First-principles data

[r2SCAN] FeCo2NiB4 [Pm], Ga substituting for B (site 3 of 4), 1 in 16: D(E) averaged from about 0.4 eV below to about 0.4 eV above E_F = 0.385 states/eV per atom
[HISS] ZrTa5Al2C4 [P-3m1]: D(E) averaged from about 0.4 eV below to about 0.4 eV above E_F = 0.190 states/eV per atom
[PBEsol] MgTi5Ni6 [C2/m], Hf substituting for Ti (site 2 of 3), 1 in 10: D(E) averaged from about 0.4 eV below to about 0.4 eV above E_F = 1.013 states/eV per atom
[PBEsol] MgCoZn11 [P-1], neutral Zn vacancy (next to 1 Co, 1 Mg and 12 Zn), 26-atom cell (remark: doubtful: a label or description may not fit the structure that was computed): D(E) averaged from about 0.4 eV below to about 0.4 eV above E_F = 0.337 states/eV per atom
[HSE06] MoP₂ [Cmc2₁, no. 36], Mo-site Ag, substituted fraction x = 1/12: D(E) averaged from about 0.4 eV below to about 0.4 eV above E_F = 0.127 states/eV per atom
[LDA] WC-type MoN [P-6m2]: D(E) averaged from about 0.4 eV below to about 0.4 eV above E_F = 0.558 states/eV per atom
[optPBE-vdW] HfNi₂Ge₂ [I4/mmm, no. 139]: D(E) averaged from about 0.4 eV below to about 0.4 eV above E_F = 0.600 states/eV per atom
[r2SCAN] Nb2Ru2Au [P4/mbm]: D(E) averaged from about 0.4 eV below to about 0.4 eV above E_F = 0.608 states/eV per atom
[r2SCAN+SOC] GaIn₃N₂As₂ [Amm2, no. 38]: D(E) averaged from about 0.4 eV below to about 0.4 eV above E_F = 0.126 states/eV per atom
[r2SCAN] CrV₆Ge [Pm3̄, no. 200], neutral Ge antisite on the Cr site, supercell of 32 atoms: D(E) averaged from about 0.4 eV below to about 0.4 eV above E_F = 0.919 states/eV per atom
[r2SCAN] LaAuZnAs2 [P3m1], neutral As-on-Zn antisite, 45-atom cell: D(E) averaged from about 0.4 eV below to about 0.4 eV above E_F = 0.161 states/eV per atom
[PBEsol] Ba2SrFeO6 [I4/m], N substituting for O (site 1 of 2), 1 in 24: D(E) averaged from about 0.4 eV below to about 0.4 eV above E_F = 0.531 states/eV per atom, spin polarization near E_F = -37.12 %, total spin moment per cell = 17 Bohr magnetons, maximum site-projected spin moment = 2.250 Bohr magnetons
[optB88-vdW] Sn₅Ge₇ [P2, no. 3], Ge-site Si (site 4 of 4), substituted fraction x = 1/14: D(E) averaged from about 0.4 eV below to about 0.4 eV above E_F = 0.083 states/eV per atom
[r2SCAN] Sr2Cu4AsSb3 [P-4m2]: D(E) averaged from about 0.4 eV below to about 0.4 eV above E_F = 0.295 states/eV per atom
[r2SCAN] NbS [P3m1], Ni substituting for Nb, 1 in 18: D(E) averaged from about 0.4 eV below to about 0.4 eV above E_F = 0.528 states/eV per atom
[BEEF-vdW] Heusler SnCo₂Mn: D(E) averaged from about 0.4 eV below to about 0.4 eV above E_F = 0.454 states/eV per atom, spin polarization near E_F = 43.06 %, maximum site-projected spin moment = 3.204 Bohr magnetons [experiment: ordered moment = 4 μB (L2_1, for Mn)]
[r2SCAN] SnGa₃La₄ [Pmm2, no. 25], Ga-site Cd (site 1 of 3), substituted fraction x = 1/12: D(E) averaged from about 0.4 eV below to about 0.4 eV above E_F = 0.895 states/eV per atom
[HSE06] Au₄ScCa₃ [P4/mmm, no. 123], Au-site Ga (14-fold site), substituted fraction x = 1/16 (remark: doubtful): D(E) averaged from about 0.4 eV below to about 0.4 eV above E_F = 0.476 states/eV per atom
[r2SCAN] MgHf4TiNi6 [Imm2]: D(E) averaged from about 0.4 eV below to about 0.4 eV above E_F = 0.703 states/eV per atom, enthalpy of mixing ΔH_mix from the Immm end members MgTi₅Ni₆ and MgHf₅Ni₆ = -3.167 meV/atom
[r2SCAN+SOC] GaCu₃Sr₄ [Pmm2, no. 25], neutral vacancy on the Sr sublattice (next to 6 Cu, 1 Ga and 6 Sr), supercell of 32 atoms: D(E) averaged from about 0.4 eV below to about 0.4 eV above E_F = 0.631 states/eV per atom
[r2SCAN] Pt8ZrSn7 [C2/m], close pair: D(E) averaged from about 0.4 eV below to about 0.4 eV above E_F = 0.349 states/eV per atom
[r2SCAN+SOC] WC-type TaN, Ta-site Ir, substituted fraction x = 1/18: D(E) averaged from about 0.4 eV below to about 0.4 eV above E_F = 0.077 states/eV per atom
[HSE06] Fe4Pt4Pd2MnNi5 [P2/m]: D(E) averaged from about 0.4 eV below to about 0.4 eV above E_F = 0.203 states/eV per atom, spin polarization near E_F = -16.16 %, maximum site-projected spin moment = 4.180 Bohr magnetons
[r2SCAN] Si₃C [P1̄, no. 2], Si-site P (site 5 of 6), substituted fraction x = 1/24: D(E) averaged from about 0.4 eV below to about 0.4 eV above E_F = 0.135 states/eV per atom
[r2SCAN+SOC] Pt2Ag [I4/mmm], Au substituting for Pt, 1 in 18: D(E) averaged from about 0.4 eV below to about 0.4 eV above E_F = 0.804 states/eV per atom
[PBEsol] Pd₂PtSrAs [C2/m, no. 12]: D(E) averaged from about 0.4 eV below to about 0.4 eV above E_F = 0.458 states/eV per atom
[r2SCAN-L] In₂TeSe [R3̄m, no. 166], neutral Se antisite on the Te site, supercell of 28 atoms: D(E) averaged from about 0.4 eV below to about 0.4 eV above E_F = 0.483 states/eV per atom
[r2SCAN-L] Ti2CrRh [P4/mmm]: D(E) averaged from about 0.4 eV below to about 0.4 eV above E_F = 0.838 states/eV per atom
[r2SCAN] Cu₂Pd₃W [P4/mmm, no. 123], Cu-site Co, substituted fraction x = 1/8: D(E) averaged from about 0.4 eV below to about 0.4 eV above E_F = 0.603 states/eV per atom, spin polarization near E_F = -9.94 %, total spin moment per cell = 2.548 Bohr magnetons, maximum site-projected spin moment = 2.205 Bohr magnetons
[vdW-DF3-opt2] Cu₃PdLa₃ [Imm2, no. 44]: D(E) averaged from about 0.4 eV below to about 0.4 eV above E_F = 0.835 states/eV per atom
[MS-B86bl] rock-salt TiC, Ti-site Cr, 6.25% Cr doping: D(E) averaged from about 0.4 eV below to about 0.4 eV above E_F = 0.278 states/eV per atom
[r2SCAN] Ni₃Co₄ [P6₃/m, no. 176], neutral Ni antisite on the Co site (next to 7 Co and 5 Ni), supercell of 28 atoms: D(E) averaged from about 0.4 eV below to about 0.4 eV above E_F = 0.904 states/eV per atom, spin polarization near E_F = -69.00 %, total spin moment per cell = 36.77 Bohr magnetons, maximum site-projected spin moment = 1.953 Bohr magnetons